| formula | case | theory | remark | initial-state contribution to the O 1s binding energy shift from the average over O atoms in the defect-free film [eV] | initial-state O 1s core-level binding energy shift relative to the same atom in the defect-free structure [eV] |
|---|---|---|---|---|---|
| a-InGaZnO4 cooled at a rate of 270 × 10¹² K/s | O atom (bonded to 2 In and 2 Zn; 3.24 Å from the defect) at interstitial H (charge +1; as a hydroxyl; nearest metals Zn at 2.3 Å, In at 2.5 Å, Zn at 2.8 Å, In at 2.9 Å and Zn at 3.1 Å) | r2SCAN | not checked against measurements; a learned potential made the glass; without the cell's charged background, about 0.2 eV higher per unit of positive charge; with the core hole its sign may differ | 0.26 | 0.02 |